* Si3CSn2(010) surface in Cm, 3.8 Å thick layer: PBEsol CBM depth below vacuum 4.1 eV
* Cd3Hg2STe4 in P1, (010) surface, 9.0 Å film: PBEsol CBM depth below vacuum 4.1 eV
* MnPt3O8, neutral Pt vacancy in a sheet, 36-atom cell: HSE06 (remark: not the ground state; doubtful: the run may have ended in a false, metastable or unconverged electronic or spin state) CBM depth below vacuum 7.5 eV
* SrZnO2 in R-3m, (11-20) surface, 7.6 Å film: HSE06 CBM depth below vacuum 1.9 eV
* Cs2ZrCl4Br2(001) surface in C2/m, 12.2 Å thick layer: r²SCAN CBM depth below vacuum 3.1 eV
* Sn2Ge2S3Se5 in Pm, nanosheet, 3 monolayers: HSE06+D3 (remark: doubtful) CBM depth below vacuum 5.6 eV
* Sn3GeS4Se4, nanosheet: optPBE-vdW CBM depth below vacuum 5.6 eV
* CdCo2F6 in P-31m, (10-10) surface, 17.9 Å film: HSE06 (remark: doubtful: the cells may be in different spin or electronic states, so their differences needn't come from the stated change) CBM depth below vacuum 2.9 eV
* KHgS(001) surface in C2/m, 21.3 Å thick layer: PBE0@PBE CBM depth below vacuum 1.5 eV
* InSbSnS(11-20) surface in R3m, 4.8 Å thick layer: r²SCAN+rVV10 CBM depth below vacuum 3.9 eV
* InGa3BP5(11-20) surface in R3m, 5.7 Å thick layer: HISS (remark: doubtful: the cells may differ in a second way, such as a distortion that only some of them made, so their differences needn't come from the stated change) CBM depth below vacuum 4.6 eV
* CsCaInBr6(11-20) surface in P312, 14.4 Å thick layer: PBEsol CBM depth below vacuum 4.3 eV
* Ca2CdBi2(100) surface in Cmc21, 9.5 Å thick layer: r²SCAN CBM depth below vacuum 3.5 eV
* Rb2Pt3S4(110) surface in Fmmm, 5.5 Å thick layer: r²SCAN CBM depth below vacuum 3.0 eV
* InSbO3, germanium substitutional on indium (Ge(In)) in a sheet, 1 in every 6 substituted: HSE06 CBM depth below vacuum 2.4 eV
* LiO2 in Pa-3, (001) surface, 9.6 Å film: r²SCAN CBM depth below vacuum 4.7 eV
* MoSeTe in Pnnm, nanosheet, 3 monolayers: r²SCAN+D3(BJ) CBM depth below vacuum 4.0 eV
* La2GeI2 in P-3m1, nanosheet, 3 monolayers: r²SCAN+rVV10 CBM depth below vacuum 4.5 eV
* Cd4FeOSe4(100) surface in I-4, 4.5 Å thick layer: r²SCAN+rVV10 CBM depth below vacuum 5.2 eV
* Rb2MnHgCl6 in R-3, (10-10) surface, 8.4 Å film: HSE06 (remark: not the ground state) CBM depth below vacuum 3.2 eV
* Ga2AlNAs2(010) surface in Cm, 3.7 Å thick layer: mBEEF CBM depth below vacuum 3.5 eV
* ZnO (zinc monoxide) in I4/m, (110) slab, 11.6 Å thick layer: PBEsol CBM depth below vacuum 4.5 eV; vs experimental value: ZnO (P63mc): electron affinity = 4.35 eV (approximate)
* MgAs2O6 in P-31m, (11-20) surface, 4.8 Å film: HSEsol CBM depth below vacuum 5.0 eV
* CdSnZnO3(010) surface in P21/m, 8.8 Å thick layer: TM CBM depth below vacuum 4.2 eV
* CsTl2NbTe4(001) surface in I-42m, 4.5 Å thick layer: PBEsol CBM depth below vacuum 3.5 eV
* ZrPt2Se5Te in Cm, sheet, 3 layers: optB88-vdW (remark: doubtful) CBM depth below vacuum 4.5 eV
* LiCdPSe4 in I-4, (100) surface, 6.2 Å film: r²SCAN CBM depth below vacuum 3.8 eV
* Cs2TeCl4Br2(100) surface in I4/mmm, 11.3 Å thick layer: PBEsol CBM depth below vacuum 4.0 eV
* InAlBSb3(010) surface in Cm, 4.2 Å thick layer: PBEsol CBM depth below vacuum 3.8 eV
* DyAlO3 (dysprosium orthoaluminate) in Pnma, (001) slab, 10.3 Å thick layer: HSE06 (remark: doubtful) CBM depth below vacuum 2.2 eV
* BaAg2Te2(010) surface in Pnma, 6.9 Å thick layer: HISS CBM depth below vacuum 2.9 eV
* TiNiGe, film with its surfaces parallel to the (110) planes, approximately 8 Å thick, indexed in the unit cell of the ordered structure: r²SCAN CBM depth below vacuum 4.1 eV